First-principles data

formula & space group & method & average electron effective mass [m_0] \\
\hline
MnHBr4 & P-1 & r²SCAN+U+rVV10 & 3.10 \\
Hg2(H4TeO6)(H6TeO6)·2H2O & P-1, triclinic & r²SCAN+rVV10 & 1.10 \\
PtSnO4 & C2/m, monoclinic & r²SCAN+rVV10 & 3.10 \\
U(PO4)Cl & Cmcm, orthorhombic & r²SCAN+U & 7.30 \\
CaInPuBr6 & P-31c, trigonal & r²SCAN+rVV10 & 50.00 \\
InVCl4 & C2/c & r²SCAN+U+rVV10 & 2.90 \\
PaOBr3 & C2/m & r²SCAN+rVV10 & 26.00 \\
Rb2USe2S2 & Immm, orthorhombic & r²SCAN+rVV10 & 3.40 \\
LuTeAt & Pmmn, orthorhombic & r²SCAN+rVV10 & 0.63 \\
ordered CdTe0.25Se0.75 & Pmm2, orthorhombic & r²SCAN+rVV10 & 0.10 \\
pyrite-type magnesium ditelluride & - & r²SCAN+rVV10 & 0.58 \\
In2CrF8 & C2/m, monoclinic & r²SCAN+U & 0.52 \\
Zr6Nb2O17 & C2, monoclinic & DFT (r2SCAN) & 9.60 \\
Rb3AcO3 & Imma, orthorhombic & r²SCAN+rVV10 & 0.47 \\
Ag3As11 & Cm, monoclinic & r²SCAN+rVV10 & 0.22 \\
PbCd2F6 & C2/m, monoclinic & DFT (r2SCAN) & 0.77 \\